Simulation summary

amorphous WO3, interstitial Ag, mean over sites by HSE06 (remark: this method failed its lab check; a learned potential made the glass; only 1 of 6 sites gave a value) => Anderson effective correlation energy U for the +2 charge state 0.37 eV
Si40N40O20 glass, Br dopant on an O site, mean over sites by HSE06 (remark: this method failed its lab check in oxides; a learned potential made the glass) => Anderson effective correlation energy U for the 0 charge state -0.45 eV
Sb57Te43 glass (at.%) by r2SCAN+rVV10 (remark: a learned potential made the glass; its conductivities tend to be high) => Cahill-Watson-Pohl minimum thermal conductivity at T = 300 K 0.25 W/m-K, Cahill–Pohl κ_min(T → ∞) 0.25 W/m-K, longitudinal speed of sound 2.31 km/s, v_T 1.25 km/s
amorphous Bi53Ga21Ta18Pb8 oxide by r2SCAN+rVV10 (remark: a learned potential made the glass) => ρ 7.887 g cm⁻³, Young's modulus 53.972 GPa, cation coordination number (mean) 5.171, average bond length d_avg 2.175 Å, ΔE_form -1.861 eV/atom